crystal	symmetry	case	theory	result
Fe$_2$BiNbO$_6$	R3	-	PBEsol+U+SOC	mean electron effective mass 1.45 m_e
CoRu$_2$Cu	P4/mmm	-	PBEsol+DMFT	largest lasting moment of a d shell in the paramagnet 0.533 μB; largest instantaneous moment of a d shell 1.600 μB; mass enhancement of the quasiparticles 1.575
MnPd2In	Fm-3m	+3% biaxial strain in the (001) plane	SCAN+rVV10	net magnetic moment 1.11 μB/atom
Ag$_2$NiSiTe$_4$	I$\bar{4}$2m	-	GGA-PBEsol	formation energy -0.01 eV/atom